Ag2CuSn [I-4m2] was studied in PBE, where its DOS within ~0.2 eV of EF equals 0.275 states/eV per atom. Within LDA, Bi3 Sr1 [Pm-3m, cubic] (remark: doubtful) is found to have a DOS within ~0.2 eV of EF of 0.482 states/eV per atom and an average band velocity magnitude at EF of 9.192 10⁵ m/s. NaCl-type yttrium arsenide was studied in r²SCAN, where its DOS within ~0.2 eV of EF equals 0.077 states/eV per atom. Within PBEsol, C3 Hf1 Nb1 Ta1 [I4mm, tetragonal] is found to have a DOS within ~0.2 eV of EF of 0.310 states/eV per atom, an arithmetic mean of the Voigt and Reuss shear moduli of 216.7 GPa, a Hill-averaged Young's modulus of 526.1 GPa, an elastic constant C11 of 576.0 GPa, an elastic constant C12 of 225.8 GPa and an elastic constant C13 of 116.4 GPa. Within r²SCAN, Li1 Ni2 Sn1 [Fm-3m, cubic] is found to have a DOS within ~0.2 eV of EF of 0.603 states/eV per atom and an average band velocity magnitude at EF of 5.385 10⁵ m/s. beta-MgPd3 [Pm-3m, cubic] (constrained to the TiPd3 lattice) was studied in PBEsol, where its DOS within ~0.2 eV of EF equals 0.936 states/eV per atom, its average band velocity magnitude at EF equals 3.400 10⁵ m/s, its orientationally averaged unscreened plasma frequency equals 6.124 eV and its direction-averaged ρλ equals 7.286 10⁻¹⁶ Ω m². Al2 Cu1 Ni1 [Fm-3m, cubic] was studied in LDA, where its DOS within ~0.2 eV of EF equals 0.219 states/eV per atom, its average band velocity magnitude at EF equals 10.54 10⁵ m/s, its arithmetic mean of the Voigt and Reuss shear moduli equals 70.28 GPa, its Hill-averaged Young's modulus equals 184.9 GPa, its elastic constant C11 equals 207.4 GPa and its elastic constant C12 equals 146.9 GPa. fcc calcium (-4.5% biaxial (001) strain at constant perpendicular cell length) was studied in LDA, where its DOS within ~0.2 eV of EF equals 1.212 states/eV per atom, its average band velocity magnitude at EF equals 3.066 10⁵ m/s, its orientationally averaged unscreened plasma frequency equals 2.779 eV, its Drude ħω_p (ab-plane component) equals 2.846 eV, its free-carrier plasma energy in the c direction equals 2.641 eV and its direction-averaged ρλ equals 14.73 10⁻¹⁶ Ω m².